Computed values

Crystal & Case & Theory & Remark & E_vac − E_VBM [eV] \\
\hline
BiSbSnTe₄ & 2D sheet, 2L, θ = 180°, Te aligned over a deeper Te atom & HSEsol & doubtful & 5.2 \\
Sb₂SeTe₂ & 2D sheet & PBE+D3 & doubtful & 5.4 \\
ordered In₀.₅Ga₀.₅Te & 2D sheet & r2SCAN+D3(BJ) & doubtful & 5.5 \\
InSe & 2D sheet, 180°-twisted bilayer, Se-on-In stacking & PBE+D3 & - & 5.7 \\